Simulation summary

| Compound | Space group | Functional | Result |
|---|---|---|---|
| Mn₂Fe | Cmcm, no. 63 | r2SCAN meta-GGA | width of the hyperbolic region 0.00 eV; ⟨ε2^inter⟩ (800–2500 nm) 41 |
| ZrTi₃C₂ | P3̄m1, no. 164 | r2SCAN meta-GGA | average volume of zirconium atoms by Bader partitioning 18.1 Å3; average volume of titanium atoms by Bader partitioning 13.5 Å3; average volume of carbon atoms by Bader partitioning 13.9 Å3 |
| TiCu₄Zn₃ | P4/mmm, no. 123 | r2SCAN meta-GGA | formation energy -0.10 eV per atom |
| Y3Au2Zn | P4/mmm | r2SCAN meta-GGA | ρλ product along the least favorable axis 16.4 ×10⁻¹⁶ Ω m² |
| EuF₂ | Fm3̄m, no. 225 | r2SCAN meta-GGA | site-resolved magnetic moment (Eu) 6.78 Bohr magnetons |
| Sc₃FeGa₃Ge₂ | P6̄2m, no. 189 | r2SCAN with spin–orbit coupling | anisotropy constant K 0.17 MJ/m³; magnetic anisotropy energy (MAE) 0.16 meV per magnetic atom |
| CsLaTeBr₂ | Cmcm, no. 63 | r2SCAN+rVV10 | m*h,b 8.0 m_e; hole effective mass along the a axis 14 m_e; hole mass parallel to the c-axis 16 m_e |
| Ni2CoSe4 | C2/m | r2SCAN meta-GGA | modulus of rigidity (G) 40.6 GPa; E 105 GPa; negative ratio of transverse to axial strain 0.29; crystal density 7.00 g cm⁻³; bulk modulus −V(∂P/∂V) 83.2 GPa; elastic anisotropy index Aᵁ 0.20 |